DFT results

crystal  symmetry  system  method  energy of formation [eV per atom]  experiment
La₂MnI  Fd3̄m, #227  -  GGA-PBE  -0.19  -
Li₂ZnBe₂Se₄  I4̄2m, #121  -  r²SCANh  -0.90  -
K2NiF4-type Ca₂GeO₄  -  -  r²SCAN+rVV10  -2.78  -
Mo₄PtB₄  P222₁, #17  -  GGA-PBE  -0.44  -
Ta₄PtP  P4/mcc, #124  -  r²SCAN  -0.57  -
MoSCl₃  C2/c, #15  -  r²SCAN+D4  -1.04  -
ScOsGa₂  Pm3̄m, #221  -  r²SCAN  -0.31  -
TiCuAu  Imm2, #44  -  r²SCAN  -0.32  -
RbU2Se6  Immm  -  r²SCAN  -1.40  -
LiAgO2  C2/m  -  r²SCAN  -0.84  -
Ba5Pb11F32  Pm  -  PBE0  -2.91  -
Hf3Cu10Al3  Pm-3m  -  r²SCAN  -0.20  -
Bi₂Cd₃O₆  P1̄, #2  -  r²SCAN  -1.18  -
Na₂C₃O₇  P2₁, #4  -  r²SCAN  -1.59  -
Zr3Nb2Ge3B  P63/mcm  -  r²SCAN  -0.86  -
YCrRuB₆  Imm2, #44  spin-restricted  r²SCAN  -0.49  -
La₂TaSbO₈  P1̄, #2  -  HSE  -2.79  -
OsO₂F  Cc, #9  -  r²SCAN+rVV10  -1.37  -
LaRhSb  Pnma, #62  -  r²SCAN+rVV10  -1.10  -
Li₂CrO₃  Fddd, #70  -  HSE  -2.10  -
SnGe4Te5  I4/mmm  -  r²SCAN+rVV10  -0.05  -
Fe₃VO₆  C2/c, #15  -  r²SCAN+U  -1.87  -
Ti₂W₄Ni₃B₆  Immm, #71  -  r²SCAN  -0.60  -
Na₂AuF₅  Immm, #71  -  r²SCAN  -2.09  -
La₉Mn₂I₈  P3̄m1, #164  -  GGA-PBE  -0.89  -
PbBi₂TiO₆  P2₁, #4  -  r²SCAN  -1.85  -
alpha-NiMoO₄  -  -  r²SCAN+U  -1.74  formation enthalpy -251.3 kcal/mol (298 K)
Ni₃AsP₂  Cmc2₁, #36  spin-restricted  r²SCAN  -0.38  -
YTh₂HO₅  P3m1, #156  -  r²SCAN  -3.61  -
FeGeO₃  Cc, #9  -  r²SCAN+U  -1.66  -
Sr₃CaMnO₅  C2/m, #12  -  r²SCAN+U  -2.81  -
Gd₂MgCu  Fm3̄m, #225  -  GGA-PBE  -0.07  -